Calculated properties

According to PET-OMAD-S (machine-learned potential), the (110) surface of Pt4Pd4Zn [I4/mmm] (17.4 Å film) has a surface energy per unit area of 1.82 J/m².